cuprospinel (CuFe2O4): calculated and measured properties

### Density
| source | value | notes |
|---|---|---|
| r2SCAN+rVV10 | 5.47 g/cm³ | calculated |
| r2SCAN | 5.42 g/cm³ | calculated |
| measured | 5.42 g/cm³ | spinel, quenched |